DFT results

Within vdW-DF-cx, ordered InTe0.5S0.5 (#156) is found to have a density of 4.44 g/cm³ and an energy above competing phases of 168 meV/atom.
stannite-type CuGaSe4Zn2 was studied in DD-RSH-CAM with spin-orbit coupling, where its theoretical excess of the least direct gap over the band gap by DD-RSH-CAM equals 0.00 eV.